DFT results

| Crystal | Symmetry | Functional | Result |
|---|---|---|---|
| NiP3O9 | P-1 | r2SCAN+U | distance between the nearest phosphorus and oxygen atoms 1.47 Å; distance between the nearest nickel and oxygen atoms 1.99 Å |
| CaLa2Y | R-3m | r2SCAN meta-GGA | distance between the nearest lanthanum and yttrium atoms 3.68 Å; dNN(Ca–Ca) 3.75 Å |
| Mn5Ru6Ge | Cmmm | r2SCAN meta-GGA | mean Bader charge on manganese atoms 0.72 e; mean Bader charge on ruthenium atoms -0.63 e; mean Bader charge on germanium atoms 0.15 e |
| La2Cu5Al5 intermetallic | Pmmm | r2SCAN meta-GGA | ⟨V_Bader⟩(La) 21.6 Å³; ⟨V_Bader⟩(Cu) 18.4 Å³; ⟨V_Bader⟩(Al) 14.4 Å³ |